ordered Ta0.25Nb0.75P2 (space group P1, #1) by HSE06 (remark: doubtful: it includes the strain energy of another functional's geometry) -> alloy formation enthalpy from the C2/m parent compounds NbP2 and TaP2 -0.160 meV/atom